{"compound": "NaSb", "space_group": "P2₁/c, monoclinic", "system": "(100) biaxial strain, ε = -1.6%", "method": "r2SCAN+rVV10", "m_e* [m_0]": 0.28}
{"compound": "ReWS₄", "space_group": "P6̄m2, hexagonal", "method": "DFT (LDA)", "atomic volume [Å³ per atom]": 16.9}
{"compound": "VBiNa₂O₆", "space_group": "R3, rhombohedral", "method": "MACE-MPA-0 (machine-learned potential)", "arithmetic mean of the Voigt and Reuss shear moduli [GPa]": 29.10, "Hill Young's modulus E_H [GPa]": 78.25, "elastic constant C11 [GPa]": 156.2, "elastic constant C12 [GPa]": 72.75, "elastic constant C13 [GPa]": 50.09, "elastic constant C33 [GPa]": 113.2}
{"compound": "InGaAlP3", "space_group": "Cm", "system": "+0.75% biaxial strain in the (100) plane", "method": "PET-OMat-S (machine-learned potential)", "atomic volume [Å³ per atom]": 22.8}